According to r²SCAN (VASP, relaxed), Ga-doped a-Ti0.50(Si,Ge)0.50/Si0.5Ge0.5 contact sample 3 (dopant on Si site 1, plane 3, coordination: 2 Ge + 2 Si) has a segregation energy from the bulk of -0.37 eV, a shift of the electron barrier of 0.260 eV and a volume added by the dopant of -4.83 Å³.